Computed values

crystal, symmetry, case, theory, remark, result
BaCoO6SrV, F-43m, -, AM05+SOC, doubtful: the gap is so narrow that the bands may be crossed or inverted, calculated smallest direct gap 0.084 eV
Al2O7Si2, P21/m, -, DD-r2SCANH, -, calculated band gap 8.3 eV
LiNbO3-type ZnGeO3, R3c, -, MS-B86bl, -, median energy of the optical transitions 9.270 eV
HfO4Ti, P4/nmm, with the lattice vectors of HfZrO4, HLE17, doubtful, hole mass (harmonic mean over directions) 0.652 m_e
Co5MoTi6, Immm, -, SevenNet-0 (machine-learned potential), -, shear modulus (Hill average) 31.76 GPa; Young's modulus (Hill average) 89.88 GPa; Poisson's ratio (Hill average) 0.415; longitudinal speed of sound in a polycrystal 5.626 km/s; transverse speed of sound in a polycrystal 2.145 km/s; elastic Debye temperature 303.6 K
Ge12PbSn3, P3m1, -, PBEsol+D3(BJ), -, calculated band gap 0.0 eV
CuGa2In2O8Zn, Pm, uniaxially strained by -1% along [010], GGA-PBEsol, -, magnetic moment 0.1 μB per atom
ZnHgSSe, P3m1, -, GGA-PBEsol, -, density 6.546 g/cm³; mean distance to the nearest neighbour 2.409 Å; lattice constant a 4.064 Å; lattice constant c 6.685 Å; mean distance from the Zn site to its 4 nearest neighbours 2.433 Å